Calculated properties

Crystal  Symmetry  Theory  Shortest Er–S bond length [Å]  Shortest Bi–S bond length [Å]  Shortest Na–S bond length [Å]
Na4Er3BiS8  R-3m, rhombohedral  r²SCAN  2.73  2.80  2.86